Computed values

Al2O3 (space group R3m), (11-20) face, 6.0 Å thick by PET-OMAD-S (machine-learned potential) => surface energy per unit area 1.24 J/m^2 [experiment: Al2O3 (phase not stated): mean surface energy 0.905 J/m² (polycrystal)]
Co2MoTiSi2 (space group Pmn2_1), (100) face, 3.6 Å thick by PBE => surface energy per unit area 2.59 J/m^2
Al6ThLu (space group P-6m2), (11-20) face, 9.4 Å thick by MACE-MPA-0 (machine-learned potential) => surface energy per unit area 1.13 J/m^2
β-RuP4 (space group P-1), (001) surface, 11.7 Å film by PBE => surface energy per unit area 1.40 J/m^2
Mg5Se2Te3 (space group C2/m), (100) face, 18.3 Å thick by r2SCAN => surface energy per unit area 0.38 J/m^2
In3AsSb2 (space group P3m1), (11-20) face, 6.8 Å thick by PBE (remark: doubtful: it includes the strain energy of another functional's geometry) => surface energy per unit area 0.40 J/m^2
GaAs (space group P6_3/mmc), (11-20) face, 3.8 Å thick by PET-OMat-S (machine-learned potential) => surface energy per unit area 0.14 J/m^2 [experiment: GaAs (zinc-blende, F-43m): surface energy 0.86 J/m² ((110) face)]
β-Ge3N4 (space group P63/m), (0001) surface, 7.7 Å film by revPBE+D3(BJ) (remark: doubtful: it includes the strain energy of another functional's geometry) => surface energy per unit area 2.28 J/m^2
Ni2CuSn (space group Cmcm), (001) surface, 8.6 Å film by LDA (remark: doubtful: it includes the strain energy of another functional's geometry) => surface energy per unit area 1.61 J/m^2
MoTi (space group Cmmm), (010) face, 11.6 Å thick by PBEsol => surface energy per unit area 2.41 J/m^2
C54 TiSi2 (space group Fddd), (100) surface, 3.6 Å film by PET-OMAD-S (machine-learned potential) => surface energy per unit area 2.16 J/m^2
NiPd2Co (space group Pmmm), (110) face, 6.4 Å thick by LDA (remark: doubtful: the cells may differ in a second way, such as a distortion that only some of them made, so their differences needn't come from the stated change) => surface energy per unit area 2.28 J/m^2